Calculated properties

When Mn3Pb [No. 194] is calculated with HSE06, the mean density of states in a window of roughly ±0.2 eV centred on E_F is 0.461 states/eV per atom, the spin polarisation in the vicinity of the Fermi level is -48.47 %, the G_VRH is 30.35 GPa, the E_VRH is 76.24 GPa, the second-order elastic constant C11 is 85.17 GPa and the second-order elastic constant C12 is 42.85 GPa.

We ran SCAN on Mg2Pt4Pd2B [No. 139] and found that its mean density of states in a window of roughly ±0.2 eV centred on E_F is 0.477 states/eV per atom.

We ran BEEF-vdW on SrPtGa3 [I4mm] (at 5 GPa) and found that its mean density of states in a window of roughly ±0.2 eV centred on E_F is 0.410 states/eV per atom.

We ran r²SCAN on Cr2Ni [No. 227] and found that its mean density of states in a window of roughly ±0.2 eV centred on E_F is 0.973 states/eV per atom.

We ran r²SCAN on CdZn2Ga [No. 123] and found that its mean density of states in a window of roughly ±0.2 eV centred on E_F is 0.239 states/eV per atom, its Drude ħω_p (rms average over x, y and z) is 8.732 eV, its intraband plasma frequency ω_p (E ∥ ab) is 9.885 eV, its bare c-axis plasma frequency ω_p,c is 5.770 eV, its ρ_0λ averaged over transport directions is 9.754 10⁻¹⁶ Ω m² and its resistivity–mean free path product in the basal plane is 7.728 10⁻¹⁶ Ω m².

We ran r²SCAN on La2Ag4ZnIn3 [No. 38] (+2.25% shear strain between [100] and [010]) (remark: doubtful) and found that its mean density of states in a window of roughly ±0.2 eV centred on E_F is 0.594 states/eV per atom.

When Zr2N [No. 164] is calculated with PBEsol, the mean density of states in a window of roughly ±0.2 eV centred on E_F is 1.011 states/eV per atom, the mean carrier speed at the Fermi energy is 2.574 10⁵ m/s, the Drude ħω_p (rms average over x, y and z) is 4.056 eV, the intraband plasma frequency ω_p (E ∥ ab) is 3.946 eV, the bare c-axis plasma frequency ω_p,c is 4.266 eV and the ρ_0λ averaged over transport directions is 9.207 10⁻¹⁶ Ω m².

We ran LDA on hexagonal Sc3In and found that its mean density of states in a window of roughly ±0.2 eV centred on E_F is 1.988 states/eV per atom.

When Ba2Ni3S5 [No. 65] is calculated with PBEsol, the mean density of states in a window of roughly ±0.2 eV centred on E_F is 0.885 states/eV per atom, the spin polarisation in the vicinity of the Fermi level is -12.61 % and the maximum atom-resolved spin moment is 0.230 μ_B.

When W3N2 [No. 166] is calculated with PBEsol, the mean density of states in a window of roughly ±0.2 eV centred on E_F is 0.489 states/eV per atom.

When IrRu [No. 59] is calculated with AM05, the mean density of states in a window of roughly ±0.2 eV centred on E_F is 0.872 states/eV per atom.

We ran r2SCAN+SOC on GdCuMnGe2 [No. 119] (-3.6% biaxial strain in the (100) plane) and found that its mean density of states in a window of roughly ±0.2 eV centred on E_F is 0.413 states/eV per atom, its maximum atom-resolved spin moment is 6.850 μ_B and its maximum absolute site-resolved orbital moment m_orb is 0.008 μ_B.

We ran rev-vdW-DF2 on HfZrLi2 [No. 99] and found that its mean density of states in a window of roughly ±0.2 eV centred on E_F is 0.651 states/eV per atom and its mean carrier speed at the Fermi energy is 2.742 10⁵ m/s.

We ran HISS on HfPd2Si [P63/mmc] (on the lattice of HfPd2Al) and found that its mean density of states in a window of roughly ±0.2 eV centred on E_F is 0.452 states/eV per atom.

When SrLiSi [No. 194] is calculated with LDA+SOC (remark: doubtful), the mean density of states in a window of roughly ±0.2 eV centred on E_F is 1.139 states/eV per atom.

We ran GFN1-xTB (tight binding) on NbPt2S5Se [No. 156] (remark: doubtful: it relaxed to a cell whose proportions differ from the given one's by over 8%) and found that its mean density of states in a window of roughly ±0.2 eV centred on E_F is 0.687 states/eV per atom.

We ran rVV10 on Zr2MoSe3Te3 [No. 156] and found that its mean density of states in a window of roughly ±0.2 eV centred on E_F is 0.360 states/eV per atom, its G_VRH is 23.13 GPa, its E_VRH is 56.92 GPa, its second-order elastic constant C11 is 90.86 GPa, its second-order elastic constant C12 is 18.68 GPa and its second-order elastic constant C13 is 16.32 GPa.

We ran r²SCAN on Zn2LaSi2 [No. 123] and found that its mean density of states in a window of roughly ±0.2 eV centred on E_F is 0.289 states/eV per atom, its Drude ħω_p (rms average over x, y and z) is 5.138 eV, its intraband plasma frequency ω_p (E ∥ ab) is 5.180 eV, its bare c-axis plasma frequency ω_p,c is 5.054 eV, its ρ_0λ averaged over transport directions is 15.93 10⁻¹⁶ Ω m² and its resistivity–mean free path product in the basal plane is 15.62 10⁻¹⁶ Ω m².

We ran PBEsol on Hf3ZrCN3 [No. 156] and found that its mean density of states in a window of roughly ±0.2 eV centred on E_F is 0.250 states/eV per atom, its G_VRH is 163.4 GPa, its E_VRH is 406.0 GPa, its second-order elastic constant C11 is 513.9 GPa, its second-order elastic constant C12 is 156.3 GPa and its second-order elastic constant C13 is 113.9 GPa.

We ran MS2 on Pd6Ge2S [No. 189] and found that its mean density of states in a window of roughly ±0.2 eV centred on E_F is 0.372 states/eV per atom.

When CaPdAg4 [No. 216] (+1% biaxial strain in the (111) plane, other dimensions held) is calculated with HSE06, the mean density of states in a window of roughly ±0.2 eV centred on E_F is 0.255 states/eV per atom, the strain energy per atom is 2.006 meV per atom and the average in-plane stress (tensile positive) is 1.596 GPa.

When ZrAgAl2 [No. 123] is calculated with LDA, the mean density of states in a window of roughly ±0.2 eV centred on E_F is 0.383 states/eV per atom and the mean carrier speed at the Fermi energy is 5.823 10⁵ m/s.

When MnTeF [No. 156] is calculated with r2SCAN+SOC (remark: not the ground state), the mean density of states in a window of roughly ±0.2 eV centred on E_F is 0.253 states/eV per atom, the maximum atom-resolved spin moment is 4.369 μ_B and the maximum absolute site-resolved orbital moment m_orb is 0.010 μ_B.

When Au2CdSnTe4 [I-42m] is calculated with OFR2, the mean density of states in a window of roughly ±0.2 eV centred on E_F is 0.094 states/eV per atom.

When Ni5SiAs [No. 123] is calculated with HSE06, the mean density of states in a window of roughly ±0.2 eV centred on E_F is 0.389 states/eV per atom, the G_VRH is 71.02 GPa, the E_VRH is 190.8 GPa, the second-order elastic constant C11 is 283.4 GPa, the second-order elastic constant C12 is 144.0 GPa and the second-order elastic constant C13 is 178.2 GPa.

When TiPt6Pd [No. 123] (at 5 GPa) is calculated with LDA, the mean density of states in a window of roughly ±0.2 eV centred on E_F is 0.880 states/eV per atom.

When CaPdAg [Imma] (on the lattice of CaPdCu) is calculated with r2SCAN+rVV10+SOC, the mean density of states in a window of roughly ±0.2 eV centred on E_F is 0.274 states/eV per atom.

When ScLaPt2Al2 [No. 164] (at 4 GPa) is calculated with PBEsol, the mean density of states in a window of roughly ±0.2 eV centred on E_F is 0.622 states/eV per atom.

When Si4C3Ge [No. 25] is calculated with LAK, the mean density of states in a window of roughly ±0.2 eV centred on E_F is 0.092 states/eV per atom.

We ran PBEsol on CaNi3 [R-3m] and found that its mean density of states in a window of roughly ±0.2 eV centred on E_F is 0.969 states/eV per atom and its mean carrier speed at the Fermi energy is 2.763 10⁵ m/s.

When CaAuSb [No. 186] (-1.2% uniaxial strain along [1-100]) is calculated with PBEsol, the mean density of states in a window of roughly ±0.2 eV centred on E_F is 0.061 states/eV per atom, the strain energy per atom is 0.962 meV per atom and the stress along the uniaxial loading direction (positive for tension) is -1.095 GPa.

We ran HSE06 on HfNb [No. 65] and found that its mean density of states in a window of roughly ±0.2 eV centred on E_F is 1.179 states/eV per atom and its mean carrier speed at the Fermi energy is 5.354 10⁵ m/s.